DFT results

| Crystal | Space group | Method | Result |
|---|---|---|---|
| Ti4MoSb | P3m1, No. 156 | r2SCAN | crystallographic density Dx 6.63 g/cm^3; E_coh 4.76 eV atom⁻¹; N(EF) 0.375 per eV per atom |
| Pb2OSe | Pmmn, No. 59 | r2SCAN+rVV10 | crystallographic density Dx 8.35 g/cm^3; decomposition energy (negative if stable) 82 meV/atom; E_coh 3.83 eV atom⁻¹ |